First-principles data

We ran r2SCAN+U+rVV10 on Al1 Cl6 Co1 Rb1 (space group C2) and found that its DOS effective mass m$_{d}$* of the conduction band is 17 m0, its effective density of states at the conduction band edge at room temperature is 1.8e+21 cm⁻³, its energy separation to the next conduction band of the same spin is 0.74 eV, its hole mass is 7.7 m0, its hole DOS mass m$_{dh}$ is 7.5 m0 and its effective density of states for holes at room temperature is 5.1e+20 cm⁻³.